DFT results

[LAK ΔSCF on r²SCAN geometries] underdense amorphous InGaZnO4 of density 5.53 g/cm³, O atom (neighbours Ga at 1.80 Å (which has 4 O), Zn at 1.91 Å (4 O), Zn at 2.01 Å (4 O), Zn at 2.33 Å (4 O); 2.69 Å from the defect) at interstitial H (charge -1; as H on metal; nearest metals Zn at 1.7 Å, Zn at 1.9 Å, Zn at 2.1 Å, Ga at 2.7 Å and Zn at 2.7 Å) (remark: not checked against measurements; a learned potential made the glass; usually not the lowest form at this charge; without the cell's charged background, about 0.2 eV higher per unit of positive charge): O 1s core-level shift (CLS) from the mean O binding energy in the pristine film = -0.43 eV